Computed values

## α-Bi2SeO5 (space group Aem2), -4.5% biaxial strain in the (100) plane, other dimensions held
DFT-LDA results
computed lowest direct bandgap: 2.510 eV

## Ga2InN3 (space group R3)
mBJ results
computed lowest direct bandgap: 1.958 eV

## TiSiO4 (space group Cmmm), -0.8% biaxial strain in the (001) plane
GGA-PBEsol results
computed lowest direct bandgap: 0.884 eV

## monoclinic ordered Ge$_{0.75}$Si$_{0.25}$O$_2$ (space group P2/m), +2.4% biaxial strain in the (010) plane, other dimensions held
GW (G₀W₀@PBE) results
computed lowest direct bandgap: 3.678 eV

## trigonal ZrSi$_5$C$_6$ (space group P3m1), on the lattice of TiSi5C6
HSE results
computed lowest direct bandgap: 1.257 eV

## orthorhombic HfSi$_2$O$_6$ (space group C222)
GGA-PBE results
computed lowest direct bandgap: 5.255 eV

## cubic AgBr (silver bromide) (space group Fm-3m), on the lattice of AgCl
PW91+SOC results
computed lowest direct bandgap: 3.038 eV
lab value: unstrained AgBr (phase not stated): smallest direct gap = 4.44 eV (4.2 K, exciton peak plus binding energy, optical absorption)

## Pb8Se7Te (space group C2/m)
r²SCAN results
computed lowest direct bandgap: 0.621 eV